Computed values

## delafossite AgInO2
PBEsol results
min. optical phonon freq. at Γ (imag. as negative): 84.17 cm^-1
lattice contribution to the thermal conductivity normal to the c axis at room temperature: 15.18 W m-1 K-1

## AlB2-type TiB2, +2.4% uniaxial strain along [1-100]
r2SCAN results
min. optical phonon freq. at Γ (imag. as negative): 496.1 cm^-1
λep: 0.124
average distance an electron travels between collisions at room temperature: 37.61 nm